Computed values

Q: What does LDA give for a two-dimensional crystal of 4Hb-tantalum(IV) selenide (1L) (remark: doubtful: it includes the strain energy of another functional's geometry)?
A: The formation energy per atom is -0.75 eV atom⁻¹.